α-cristobalite-type SiO2(101) with a surface OCH3 concentration of 4.9 × 10¹⁸ m⁻², reacted AlMe2Cl (split into CH3AlCl (on O) and C2H6 (with CH3 from the slab, with no bond to the surface)), surface concentration Γ = 0.61 nm⁻² by r2SCAN on r2SCAN+rVV10 geometries (remark: other products may be lower) => ΔE_vac (adsorbate-covered minus adsorbate-free surface) 0.50 eV
fluorinated monoclinic HfO2(001) surface with 7.6 bridging F atoms per nm², intact adsorbed SiMe3Cl, surface concentration Γ = 0.95 nm⁻² by r2SCAN on r2SCAN+rVV10 geometries (remark: one of several forms of this termination; the surface is metastable, as it has a lower form; at best metastable, as a reacted form is lower) => ΔE_vac (adsorbate-covered minus adsorbate-free surface) -1.07 eV